Simulation summary

crystal, symmetry, system, functional, volume per atom [A^3/atom]
SrAu₂InSn, Imm2, -, HSE06 hybrid DFT, 25.3
HgZn₂S₃, P6₃mc, -, Stillinger-Weber (force field), 21.5
Au₂SnGeTe₄, Fmm2, -, r2SCAN meta-GGA, 32.1
Sn₃NbS₂Se₃, P3m1, -, r2SCAN+rVV10, 24.5
AgNiCu₂, Pmm2, -, optPBE-vdW, 13.3
PbCd₃Se₄, Cm, -, DFT (PBEsol), 28.3
RbCoF₆, R-3m, -, HSE06 hybrid DFT, 16.0
Al3NP2, P63mc, at 2.5 GPa, BLYP, 17.6
Mg4ZnO5, I4/m, -, rigid-ion Morse (force field), 9.4
NbNiSn, F-43m, at 1.5 GPa, r2SCAN+rVV10, 17.4
Hf3WN4, Cmmm, -, r2SCAN meta-GGA, 11.2
BeMgGe2As4, I-42m, -, PET-OMAD-S (machine-learned potential), 22.0